Simulation summary

Q: What does r2SCAN give for orthorhombic CaSO₄ (No. 63)?
A: The enthalpy of formation is -2.35 eV/atom.
In the lab, it shows a formation enthalpy of -1434.1 kJ/mol (orthorhombic, 298 K).

Task: estimate the r2SCAN+rVV10 result for Pu3Sb4 (I-43d).
Answer: enthalpy of formation -0.81 eV/atom

Task: estimate the r2SCAN result for hexagonal Zr₅Sb₃ (No. 193).
Answer: enthalpy of formation -0.77 eV/atom

Q: What does r2SCANh give for Mg18Hg17MnS36 (C2)?
A: The enthalpy of formation is -0.98 eV/atom.

Task: estimate the PBEsol result for InGe2Sb (I-42d).
Answer: enthalpy of formation 0.11 eV/atom

Task: estimate the r2SCAN result for rhombohedral Y₄N₃ (No. 166).
Answer: enthalpy of formation -1.66 eV/atom

Task: estimate the r2SCAN result for hexagonal Al₃PtZr₂ (No. 194).
Answer: enthalpy of formation -0.89 eV/atom

Q: What does r2SCAN give for tetragonal PaInO₄ (No. 141)?
A: The enthalpy of formation is -2.96 eV/atom.